Calculated properties

KSiBO₄ in Cm
functional: G0W0 from r2SCAN
theoretical direct–fundamental quasiparticle gap difference (G₀W₀, electron–hole interaction neglected): 0.07 eV

InNaCs₂H₆ in R3̄m
functional: G0W0 from r2SCAN
theoretical direct–fundamental quasiparticle gap difference (G₀W₀, electron–hole interaction neglected): 0.18 eV

AlBaH₅ in Pna2₁
functional: G0W0 from r2SCAN
theoretical direct–fundamental quasiparticle gap difference (G₀W₀, electron–hole interaction neglected): 0.16 eV

NaCs₂Br₃ in Pmmm
functional: G0W0 from r2SCAN
theoretical direct–fundamental quasiparticle gap difference (G₀W₀, electron–hole interaction neglected): 0.01 eV

VLa₂LiO₆ in R3̄
functional: G0W0 from r2SCAN
theoretical direct–fundamental quasiparticle gap difference (G₀W₀, electron–hole interaction neglected): 0.19 eV

SnLi₂Rb₂O₄ in C2/m
functional: G0W0 from r2SCAN
theoretical direct–fundamental quasiparticle gap difference (G₀W₀, electron–hole interaction neglected): 0.29 eV

Al₂YLuO₆ in P2₁/m
functional: G0W0 from r2SCAN
theoretical direct–fundamental quasiparticle gap difference (G₀W₀, electron–hole interaction neglected): 0.05 eV

RbInBr2 in Pnma
functional: G0W0 from r2SCAN
theoretical direct–fundamental quasiparticle gap difference (G₀W₀, electron–hole interaction neglected): 0.32 eV

RbCsS in F4̄3m
functional: G0W0 from r2SCAN
theoretical direct–fundamental quasiparticle gap difference (G₀W₀, electron–hole interaction neglected): 0.48 eV

ScYCl₆ in R3
functional: G0W0 from r2SCAN
theoretical direct–fundamental quasiparticle gap difference (G₀W₀, electron–hole interaction neglected): 0.22 eV

BaB₂O₄ in R3c
functional: G0W0 from r2SCAN
theoretical direct–fundamental quasiparticle gap difference (G₀W₀, electron–hole interaction neglected): 0.09 eV

cubic K2LiAlF6 in Fm-3m
functional: G0W0 from r2SCAN
theoretical direct–fundamental quasiparticle gap difference (G₀W₀, electron–hole interaction neglected): 0.00 eV